Computed values

- monoclinic GaTaO4(001) slab (space group C2/m, #12), 6.4 Å slab: HSE E_surf 0.4 J/m^2
- HfCo6Si6 (space group P6/mmm), (10-11) surface, 3.7 Å film: r2SCAN+rVV10 E_surf 2.4 J/m^2
- tetragonal Sr2Ag2In(100) slab (space group P4/mbm, #127), 8.1 Å slab: GGA-PBEsol (remark: doubtful: this method may have relaxed the cell to another structure than the given one) E_surf 0.7 J/m^2
- SrGaAlS4 (space group P4/nbm), (100) surface, 11.0 Å film: PET-OMat-S (machine-learned potential) E_surf 0.2 J/m^2